First-principles data

PBEsol on r2SCAN geometries run on Ta-site Ge in amorphous Ru₃₇Ta₃₇N₂₆, mean across local environments, one per site (remark: not checked against measurements; a learned potential made the glass; only 1 site gave a value; sites were chosen for an easy hop of the host's atom) finished: migration barrier into a neighboring Ta vacancy = 0.69 eV
PBEsol on r2SCAN geometries run on Ta-site Ga in amorphous TaC, mean across local environments, one per site (remark: not checked against measurements; a learned potential made the glass; some hops end in hardly any well; other atoms move most in some hops; some hops don't start from their lowest state; sites were chosen for an easy hop of the host's atom) finished: migration barrier into a neighboring Ta vacancy = 0.40 eV
PBEsol on r2SCAN geometries run on Ta-site Sb in amorphous Ta₅₀N₃₂O₁₈, mean across local environments, one per site (remark: not checked against measurements; a learned potential made the glass; other atoms move most in some hops; only 2 sites gave a value; sites were chosen for an easy hop of the host's atom) finished: migration barrier into a neighboring Ta vacancy = 1.29 eV
RPBE on r2SCAN geometries run on Ta-site P in amorphous Ta₅₀Si₂₀N₃₀, mean across local environments, one per site (remark: not checked against measurements; a learned potential made the glass; some hops don't start from their lowest state; sites were chosen for an easy hop of the host's atom) finished: migration barrier into a neighboring Ta vacancy = 0.32 eV
PBEsol on r2SCAN geometries run on Ta-site La in amorphous Ta₃₉Al₁₄N₄₇, mean across local environments, one per site (remark: not checked against measurements; a learned potential made the glass; sites were chosen for an easy hop of the host's atom) finished: migration barrier into a neighboring Ta vacancy = 0.99 eV
r2SCAN run on Ta-site Sb in amorphous Ta₃₉Al₁₄N₄₇, mean across local environments, one per site (remark: not checked against measurements; a learned potential made the glass; some hops don't start from their lowest state; sites were chosen for an easy hop of the host's atom) finished: migration barrier into a neighboring Ta vacancy = 1.15 eV
r2SCAN run on Ta-site Zr in amorphous Ta₄N, mean across local environments, one per site (remark: not checked against measurements; a learned potential made the glass; only 1 site gave a value; sites were chosen for an easy hop of the host's atom) finished: migration barrier into a neighboring Ta vacancy = 0.74 eV, activation energy of the vacancy hop relative to that of Ta itself (difference in barriers minus vacancy binding) = -1.09 eV
RPBE on r2SCAN geometries run on Ta-site Bi in amorphous TaB₂, mean across local environments, one per site (remark: not checked against measurements; a learned potential made the glass; other atoms move most in some hops; only 2 sites gave a value; sites were chosen for an easy hop of the host's atom) finished: migration barrier into a neighboring Ta vacancy = 1.02 eV